Computed values

| Compound | Symmetry | Case | Functional | Remark | Result |
|---|---|---|---|---|---|
| In3AlSb4 | I-42m | electrons | HSE06+SOC | - | Seebeck coefficient S at T = 900 K and doping concentration 1e+18 cm⁻³ -324 uV/K; Seebeck coefficient S at T = 900 K and doping concentration 1e+19 cm⁻³ -210 uV/K; Seebeck coefficient S at T = 900 K and doping concentration 1e+20 cm⁻³ -160 uV/K |
| cubic sodium bromate (NaBrO₃) | P2₁3 | holes in the valence band | r²SCAN+SOC | The holes are so heavy that they may hop rather than move in bands, which the calculation assumes | Seebeck coefficient S at T = 900 K and doping concentration 1e+18 cm⁻³ 839 uV/K; Seebeck coefficient S at T = 900 K and doping concentration 1e+19 cm⁻³ 641 uV/K; Seebeck coefficient S at T = 900 K and doping concentration 1e+20 cm⁻³ 442 uV/K; Seebeck coefficient S at T = 900 K and doping concentration 1e+21 cm⁻³ 240 uV/K |
| CaIn2O4 | Fd-3m | electrons | HSE06+SOC | - | Seebeck coefficient S at T = 900 K and doping concentration 1e+18 cm⁻³ -491 uV/K; Seebeck coefficient S at T = 900 K and doping concentration 1e+19 cm⁻³ -295 uV/K; Seebeck coefficient S at T = 900 K and doping concentration 1e+20 cm⁻³ -123 uV/K |
| CaAu2F12 | C2 | electrons | HSE06+SOC | The electrons are so heavy that they may hop rather than move in bands, which the calculation assumes | Seebeck coefficient S at T = 900 K and doping concentration 1e+18 cm⁻³ -832 uV/K; Seebeck coefficient S at T = 900 K and doping concentration 1e+19 cm⁻³ -634 uV/K; Seebeck coefficient S at T = 900 K and doping concentration 1e+20 cm⁻³ -436 uV/K; Seebeck coefficient S at T = 900 K and doping concentration 1e+21 cm⁻³ -237 uV/K |
| stibioclaudetite (SbAsO₃) | - | holes in the valence band | r²SCAN+SOC | - | Seebeck coefficient S at T = 900 K and doping concentration 1e+18 cm⁻³ 811 uV/K; Seebeck coefficient S at T = 900 K and doping concentration 1e+19 cm⁻³ 613 uV/K; Seebeck coefficient S at T = 900 K and doping concentration 1e+20 cm⁻³ 414 uV/K; Seebeck coefficient S at T = 900 K and doping concentration 1e+21 cm⁻³ 216 uV/K |
| tetragonal Ba₂ZnF₆ | I4/mmm | n-type carriers | HSE06+SOC | - | Seebeck coefficient S at T = 900 K and doping concentration 1e+18 cm⁻³ -565 uV/K; Seebeck coefficient S at T = 900 K and doping concentration 1e+19 cm⁻³ -368 uV/K; Seebeck coefficient S at T = 900 K and doping concentration 1e+20 cm⁻³ -181 uV/K |
| tetragonal Ag₂CdSnTe₄ | I-42m | holes in the valence band | HSE06+SOC | - | Seebeck coefficient S at T = 900 K and doping concentration 1e+18 cm⁻³ -51 uV/K; Seebeck coefficient S at T = 900 K and doping concentration 1e+19 cm⁻³ 332 uV/K; Seebeck coefficient S at T = 900 K and doping concentration 1e+20 cm⁻³ 215 uV/K; Seebeck coefficient S at T = 900 K and doping concentration 1e+21 cm⁻³ 87 uV/K |
| MgZn3W4O16 | P2 | electrons | HSE06+SOC | - | Seebeck coefficient S at T = 900 K and doping concentration 1e+18 cm⁻³ -723 uV/K; Seebeck coefficient S at T = 900 K and doping concentration 1e+19 cm⁻³ -524 uV/K; Seebeck coefficient S at T = 900 K and doping concentration 1e+20 cm⁻³ -328 uV/K; Seebeck coefficient S at T = 900 K and doping concentration 1e+21 cm⁻³ -148 uV/K |
| stannite Cu₂CdSnTe₄ | - | n-type carriers | r²SCAN+SOC | The undoped crystal's own electrons and holes change the coefficient by 10 μV/K or more up to 10¹⁹ per cm³ at 300 K, up to 10¹⁹ at 600 K and up to 10²⁰ at 900 K, and the second set's often at heavier doping and lower temperature too. Those values hang on the gap, and on giving electrons and holes the same relaxation time. r2SCAN usually makes a gap too narrow. HSE06 gives these bands a gap of 0.51 eV | Seebeck coefficient S at T = 900 K and doping concentration 1e+18 cm⁻³ -44 uV/K; Seebeck coefficient S at T = 900 K and doping concentration 1e+19 cm⁻³ -65 uV/K; Seebeck coefficient S at T = 900 K and doping concentration 1e+20 cm⁻³ -127 uV/K; Seebeck coefficient S at T = 900 K and doping concentration 1e+21 cm⁻³ -58 uV/K |
| cubic lead polonide (PbPo) | Fm-3m | holes in the valence band | r²SCAN+SOC | The undoped crystal's own electrons and holes change the coefficient by 10 μV/K or more up to 10¹⁹ per cm³ at 300 K, up to 10²⁰ at 600 K and up to 10²⁰ at 900 K, and the second set's often at heavier doping and lower temperature too. Those values hang on the overlap, and on giving electrons and holes the same relaxation time. r2SCAN can close a real gap. HSE06 gives these bands no gap | Seebeck coefficient S at T = 900 K and doping concentration 1e+18 cm⁻³ 36 uV/K; Seebeck coefficient S at T = 900 K and doping concentration 1e+19 cm⁻³ 41 uV/K; Seebeck coefficient S at T = 900 K and doping concentration 1e+20 cm⁻³ 86 uV/K; Seebeck coefficient S at T = 900 K and doping concentration 1e+21 cm⁻³ 93 uV/K |
| rhombohedral CaCu₄As₂ | R-3m | n-type carriers | HSE06+SOC | - | Seebeck coefficient S at T = 900 K and doping concentration 1e+18 cm⁻³ -26 uV/K; Seebeck coefficient S at T = 900 K and doping concentration 1e+19 cm⁻³ -26 uV/K; Seebeck coefficient S at T = 900 K and doping concentration 1e+20 cm⁻³ -26 uV/K; Seebeck coefficient S at T = 900 K and doping concentration 1e+21 cm⁻³ -21 uV/K |
| monoclinic La₄N₂Se₃ | C2/c | holes in the valence band | r²SCAN+SOC | - | Seebeck coefficient S at T = 900 K and doping concentration 1e+18 cm⁻³ 790 uV/K; Seebeck coefficient S at T = 900 K and doping concentration 1e+19 cm⁻³ 592 uV/K; Seebeck coefficient S at T = 900 K and doping concentration 1e+20 cm⁻³ 394 uV/K; Seebeck coefficient S at T = 900 K and doping concentration 1e+21 cm⁻³ 198 uV/K |
| monoclinic tin(II) phenylphosphonate (C₆H₅O₃PSn) | Cc | holes in the valence band | HSE06+SOC | The holes are so heavy that they may hop rather than move in bands, which the calculation assumes | Seebeck coefficient S at T = 900 K and doping concentration 1e+18 cm⁻³ 805 uV/K; Seebeck coefficient S at T = 900 K and doping concentration 1e+19 cm⁻³ 607 uV/K; Seebeck coefficient S at T = 900 K and doping concentration 1e+20 cm⁻³ 408 uV/K; Seebeck coefficient S at T = 900 K and doping concentration 1e+21 cm⁻³ 208 uV/K |
| cubic La₄Ge₃ | I-43d | n-type carriers | r²SCAN+SOC | The undoped crystal's own electrons and holes change the coefficient by 10 μV/K or more up to 10²⁰ per cm³ at 300 K, up to 10²⁰ at 600 K and up to 10²¹ at 900 K, and the second set's often at heavier doping and lower temperature too. Those values, of which some even have their sign reversed, hang on the overlap, and on giving electrons and holes the same relaxation time. r2SCAN can close a real gap. HSE06 gives these bands no gap | Seebeck coefficient S at T = 900 K and doping concentration 1e+18 cm⁻³ 40 uV/K; Seebeck coefficient S at T = 900 K and doping concentration 1e+19 cm⁻³ 37 uV/K; Seebeck coefficient S at T = 900 K and doping concentration 1e+20 cm⁻³ -5 uV/K; Seebeck coefficient S at T = 900 K and doping concentration 1e+21 cm⁻³ -136 uV/K |
| rhombohedral K₃MnCrO₈ | R3m | n-type carriers | r²SCAN+SOC | The undoped crystal's own electrons and holes change the coefficient by 10 μV/K or more up to 10¹⁸ per cm³ at 600 K and up to 10²⁰ at 900 K, and the second set's often at heavier doping and lower temperature too. Those values, of which some even have their sign reversed, hang on the gap, and on giving electrons and holes the same relaxation time. r2SCAN usually makes a gap too narrow. HSE06 gives these bands a gap of 2.05 eV; The electrons are so heavy that they may hop rather than move in bands, which the calculation assumes | Seebeck coefficient S at T = 900 K and doping concentration 1e+18 cm⁻³ 456 uV/K; Seebeck coefficient S at T = 900 K and doping concentration 1e+19 cm⁻³ 85 uV/K; Seebeck coefficient S at T = 900 K and doping concentration 1e+20 cm⁻³ -442 uV/K; Seebeck coefficient S at T = 900 K and doping concentration 1e+21 cm⁻³ -263 uV/K |
| CsCuS4 | P212121 | holes | r²SCAN+SOC | The holes are so heavy that they may hop rather than move in bands, which the calculation assumes | Seebeck coefficient S at T = 900 K and doping concentration 1e+18 cm⁻³ 828 uV/K; Seebeck coefficient S at T = 900 K and doping concentration 1e+19 cm⁻³ 629 uV/K; Seebeck coefficient S at T = 900 K and doping concentration 1e+20 cm⁻³ 431 uV/K; Seebeck coefficient S at T = 900 K and doping concentration 1e+21 cm⁻³ 230 uV/K |
| Cd2TeSe | I-42d | holes | r²SCAN+SOC | The undoped crystal's own electrons and holes change the coefficient by 10 μV/K or more up to 10¹⁸ per cm³ at 900 K, and the second set's often at heavier doping and lower temperature too. Those values hang on the gap, and on giving electrons and holes the same relaxation time. r2SCAN usually makes a gap too narrow. HSE06 gives these bands a gap of 1.27 eV | Seebeck coefficient S at T = 900 K and doping concentration 1e+18 cm⁻³ 605 uV/K; Seebeck coefficient S at T = 900 K and doping concentration 1e+19 cm⁻³ 456 uV/K; Seebeck coefficient S at T = 900 K and doping concentration 1e+20 cm⁻³ 265 uV/K; Seebeck coefficient S at T = 900 K and doping concentration 1e+21 cm⁻³ 110 uV/K |
| rhombohedral potassium hexafluorophosphate (KPF₆) | R-3 | holes in the valence band | r²SCAN+SOC | The holes are so heavy that they may hop rather than move in bands, which the calculation assumes | Seebeck coefficient S at T = 900 K and doping concentration 1e+18 cm⁻³ 882 uV/K; Seebeck coefficient S at T = 900 K and doping concentration 1e+19 cm⁻³ 683 uV/K; Seebeck coefficient S at T = 900 K and doping concentration 1e+20 cm⁻³ 485 uV/K; Seebeck coefficient S at T = 900 K and doping concentration 1e+21 cm⁻³ 288 uV/K |
| cubic In₇GeIrO₈ | F-43m | n-type carriers | r²SCAN+SOC | The undoped crystal's own electrons and holes change the coefficient by 10 μV/K or more up to 10¹⁸ per cm³ at 900 K, and the second set's often at heavier doping and lower temperature too. Those values hang on the gap, and on giving electrons and holes the same relaxation time. r2SCAN usually makes a gap too narrow. HSE06 gives these bands a gap of 1.29 eV | Seebeck coefficient S at T = 900 K and doping concentration 1e+18 cm⁻³ -312 uV/K; Seebeck coefficient S at T = 900 K and doping concentration 1e+19 cm⁻³ -200 uV/K; Seebeck coefficient S at T = 900 K and doping concentration 1e+20 cm⁻³ -75 uV/K |
| rhombohedral CaSnF₆ | R-3 | holes in the valence band | r²SCAN+SOC | The holes are so heavy that they may hop rather than move in bands, which the calculation assumes | Seebeck coefficient S at T = 900 K and doping concentration 1e+18 cm⁻³ 951 uV/K; Seebeck coefficient S at T = 900 K and doping concentration 1e+19 cm⁻³ 753 uV/K; Seebeck coefficient S at T = 900 K and doping concentration 1e+20 cm⁻³ 555 uV/K; Seebeck coefficient S at T = 900 K and doping concentration 1e+21 cm⁻³ 356 uV/K |
| orthorhombic Sr₃Al₂Si₂ | Immm | n-type carriers | HSE06+SOC | - | Seebeck coefficient S at T = 900 K and doping concentration 1e+18 cm⁻³ -7 uV/K; Seebeck coefficient S at T = 900 K and doping concentration 1e+19 cm⁻³ -7 uV/K; Seebeck coefficient S at T = 900 K and doping concentration 1e+20 cm⁻³ -6 uV/K; Seebeck coefficient S at T = 900 K and doping concentration 1e+21 cm⁻³ -4 uV/K |
| orthorhombic KCa₄(BO₃)₃ | Ama2 | n-type carriers | HSE06+SOC | - | Seebeck coefficient S at T = 900 K and doping concentration 1e+18 cm⁻³ -559 uV/K; Seebeck coefficient S at T = 900 K and doping concentration 1e+19 cm⁻³ -362 uV/K; Seebeck coefficient S at T = 900 K and doping concentration 1e+20 cm⁻³ -179 uV/K; Seebeck coefficient S at T = 900 K and doping concentration 1e+21 cm⁻³ -58 uV/K |
| monoclinic BaSrTiSe₄ | P2₁/m | holes in the valence band | HSE06+SOC | - | Seebeck coefficient S at T = 900 K and doping concentration 1e+18 cm⁻³ 716 uV/K; Seebeck coefficient S at T = 900 K and doping concentration 1e+19 cm⁻³ 518 uV/K; Seebeck coefficient S at T = 900 K and doping concentration 1e+20 cm⁻³ 320 uV/K; Seebeck coefficient S at T = 900 K and doping concentration 1e+21 cm⁻³ 122 uV/K |
| orthorhombic Y₃BiO₇ | Cmcm | holes in the valence band | r²SCAN+SOC | - | Seebeck coefficient S at T = 900 K and doping concentration 1e+18 cm⁻³ 748 uV/K; Seebeck coefficient S at T = 900 K and doping concentration 1e+19 cm⁻³ 550 uV/K; Seebeck coefficient S at T = 900 K and doping concentration 1e+20 cm⁻³ 353 uV/K; Seebeck coefficient S at T = 900 K and doping concentration 1e+21 cm⁻³ 166 uV/K |
| triclinic GeAs₂O₇ | P-1 | n-type carriers | HSE06+SOC | - | Seebeck coefficient S at T = 900 K and doping concentration 1e+18 cm⁻³ -531 uV/K; Seebeck coefficient S at T = 900 K and doping concentration 1e+19 cm⁻³ -334 uV/K; Seebeck coefficient S at T = 900 K and doping concentration 1e+20 cm⁻³ -153 uV/K |
| tetragonal CuCd₂GaTe₄ | I-42m | n-type carriers | HSE06+SOC | - | Seebeck coefficient S at T = 900 K and doping concentration 1e+18 cm⁻³ -419 uV/K; Seebeck coefficient S at T = 900 K and doping concentration 1e+19 cm⁻³ -246 uV/K; Seebeck coefficient S at T = 900 K and doping concentration 1e+20 cm⁻³ -145 uV/K |
| CrB-type strontium monogermanide | - | n-type carriers | r²SCAN+SOC | The undoped crystal's own electrons and holes change the coefficient by 10 μV/K or more up to 10²¹ per cm³ at 300 K, up to 10²¹ at 600 K and up to 10²¹ at 900 K, and the second set's often at heavier doping and lower temperature too. Those values hang on the overlap, and on giving electrons and holes the same relaxation time. r2SCAN can close a real gap | Seebeck coefficient S at T = 900 K and doping concentration 1e+18 cm⁻³ -16 uV/K; Seebeck coefficient S at T = 900 K and doping concentration 1e+19 cm⁻³ -16 uV/K; Seebeck coefficient S at T = 900 K and doping concentration 1e+20 cm⁻³ -16 uV/K; Seebeck coefficient S at T = 900 K and doping concentration 1e+21 cm⁻³ -22 uV/K |
| RuTe2 | Pa-3 | holes | r²SCAN+SOC | The undoped crystal's own electrons and holes change the coefficient by 10 μV/K or more up to 10¹⁸ per cm³ at 300 K, up to 10²⁰ at 600 K and up to 10²¹ at 900 K, and the second set's often at heavier doping and lower temperature too. Those values, of which some even have their sign reversed, hang on the gap, and on giving electrons and holes the same relaxation time. r2SCAN usually makes a gap too narrow. HSE06 gives these bands a gap of 0.72 eV | Seebeck coefficient S at T = 900 K and doping concentration 1e+18 cm⁻³ -118 uV/K; Seebeck coefficient S at T = 900 K and doping concentration 1e+19 cm⁻³ -112 uV/K; Seebeck coefficient S at T = 900 K and doping concentration 1e+20 cm⁻³ 14 uV/K; Seebeck coefficient S at T = 900 K and doping concentration 1e+21 cm⁻³ 266 uV/K |
| tetragonal Ba₅Sb₂O₂ | P4/mmm | holes in the valence band | r²SCAN+SOC | The undoped crystal's own electrons and holes change the coefficient by 10 μV/K or more up to 10¹⁸ per cm³ at 600 K and up to 10¹⁹ at 900 K, and the second set's often at heavier doping and lower temperature too. Those values hang on the gap, and on giving electrons and holes the same relaxation time. r2SCAN usually makes a gap too narrow. HSE06 gives these bands a gap of 0.68 eV | Seebeck coefficient S at T = 900 K and doping concentration 1e+18 cm⁻³ 88 uV/K; Seebeck coefficient S at T = 900 K and doping concentration 1e+19 cm⁻³ 314 uV/K; Seebeck coefficient S at T = 900 K and doping concentration 1e+20 cm⁻³ 178 uV/K; Seebeck coefficient S at T = 900 K and doping concentration 1e+21 cm⁻³ 71 uV/K |
| NaNbN2 | R-3m | electrons | r²SCAN+SOC | The undoped crystal's own electrons and holes change the coefficient by 10 μV/K or more up to 10¹⁸ per cm³ at 900 K, and the second set's often at heavier doping and lower temperature too. Those values hang on the gap, and on giving electrons and holes the same relaxation time. r2SCAN usually makes a gap too narrow. HSE06 gives these bands a gap of 1.88 eV | Seebeck coefficient S at T = 900 K and doping concentration 1e+18 cm⁻³ -716 uV/K; Seebeck coefficient S at T = 900 K and doping concentration 1e+19 cm⁻³ -531 uV/K; Seebeck coefficient S at T = 900 K and doping concentration 1e+20 cm⁻³ -337 uV/K; Seebeck coefficient S at T = 900 K and doping concentration 1e+21 cm⁻³ -171 uV/K |
| orthorhombic strontium bismuth tantalate (SrBi₂Ta₂O₉) | Cmc2₁ | n-type carriers | r²SCAN+SOC | - | Seebeck coefficient S at T = 900 K and doping concentration 1e+18 cm⁻³ -689 uV/K; Seebeck coefficient S at T = 900 K and doping concentration 1e+19 cm⁻³ -491 uV/K; Seebeck coefficient S at T = 900 K and doping concentration 1e+20 cm⁻³ -296 uV/K; Seebeck coefficient S at T = 900 K and doping concentration 1e+21 cm⁻³ -124 uV/K |
| Ba2TeSe3 | Immm | electrons | r²SCAN+SOC | The undoped crystal's own electrons and holes change the coefficient by 10 μV/K or more up to 10²¹ per cm³ at 300 K, up to 10²¹ at 600 K and up to 10²¹ at 900 K, and the second set's often at heavier doping and lower temperature too. Those values, of which some even have their sign reversed, hang on the overlap, and on giving electrons and holes the same relaxation time. r2SCAN can close a real gap. HSE06 gives these bands no gap | Seebeck coefficient S at T = 900 K and doping concentration 1e+18 cm⁻³ -3 uV/K; Seebeck coefficient S at T = 900 K and doping concentration 1e+19 cm⁻³ -3 uV/K; Seebeck coefficient S at T = 900 K and doping concentration 1e+20 cm⁻³ -3 uV/K; Seebeck coefficient S at T = 900 K and doping concentration 1e+21 cm⁻³ 1 uV/K |